Simulation summary

crystal, symmetry, method, enthalpy of formation [eV/atom], experiment
Si4B4O7N4H2, Pm, r²SCAN, -2.0, -
orthorhombic AlBa₂LiO₄, "Cmc2₁, No. 36", r²SCAN, -2.8, -
tetragonal AgLiKSbSe₄, "I4̄, No. 82", r2SCAN+rVV10, -0.7, -
orthorhombic Sn₁₂Ge₄O₃₁S, "Fmm2, No. 42", HSE06, -1.6, -
hexagonal GaTe, "P6₃/mmc, No. 194", HSE06+D3, -0.4, "GaTe (C2/m): formation enthalpy = -0.40835 eV/atom (298 K, calorimetry)"
GaAl3Ge4As4O24, Pmm2, r2SCAN+rVV10, -2.0, -
cubic SnAg₆Ba₁₂, "Im3̄, No. 204", r2SCAN+rVV10, -0.2, -
hexagonal VTi₅Hf₃, "P6̄2m, No. 189", r²SCAN, 0.0, -